First-principles data

- Sc3Sb2S in P-3m1: SCAN+rVV10 (remark: doubtful: it includes the strain energy of another functional's geometry) formation energy from the elements -1.4 eV atom⁻¹
- RuIr3Co, (001)-cut slab, ca. 10 Å thick, in the ordered crystal's own setting, outermost Ir sites occupied by Rh: GGA-PBEsol near-Fermi-level density of states (DOS, window half-width ≈ 0.2 eV) 1.272 states/eV per atom, spin polarisation in the vicinity of the Fermi level 0.61 %, largest local spin magnetic moment μ_spin 1.319 μB
- Te2O3F2 in #2, two-dimensional (2D) nanosheet, 1 layer thick: HSE06+D3 average nearest-neighbor distance ⟨d_NN⟩ 1.892 Å, vertical height h between the lowest and highest atoms 6.000 Å, cell length a 5.168 Å, unit-cell parameter b 6.279 Å
- TaNiGe in Pnma, (001) surface, 3.6 Å film: GGA-PBEsol near-Fermi-level density of states (DOS, window half-width ≈ 0.2 eV) 0.857 states/eV per atom
- Hf3GaN in #63: PET-OMAD-S (machine-learned potential) formation energy from the elements -1.1 eV atom⁻¹
- TiAgCu4 in F-43m, neutral Ag-on-Cu antisite, 24-atom cell: r2SCAN+SOC near-Fermi-level density of states (DOS, window half-width ≈ 0.4 eV) 0.573 states/eV per atom
- CoPt4, (10-11)-cut slab, t_film ≈ 7 Å, surface ∥ parent {733}_cubic, outermost Pt → Pd: GGA-PBEsol net magnetization 0.5 μ_B/atom
- HfAgCuIn in #216: GGA-PBEsol elastic stiffness c44 67.16 GPa, isotropic Poisson ratio (VRH) 0.368, polycrystalline P-wave velocity 4.013 km/s, v_t (polycrystal) 1.831 km/s, Θ_D (elastic) 237.8 K